{"formula": "β-GaAlO3(100) surface", "case": "11.5 Å film", "xc": "MACE-MPA-0 (machine-learned potential)", "γ_surf [J m-2]": 0.63}